Computed values

1. zinc-blende GaAs [F-43m], C on Ga's site, neutral, 1 unpaired electron, 1e20 defects/cm³: HSE06 (partly with r²SCAN force constants) + T-matrix and Boltzmann transport (remark: the same calculation in r2SCAN missed its lab check; leaves out scattering by the defect's spin or reorientation; the change in the bonds probably reaches beyond the atoms calculated; from a small supercell, whose images affect the defect strongly) 200 K lattice thermal conductivity 39.5 W m-1 K-1, 400 K lattice thermal conductivity 22.6 W m-1 K-1, 600 K lattice thermal conductivity 15.8 W m-1 K-1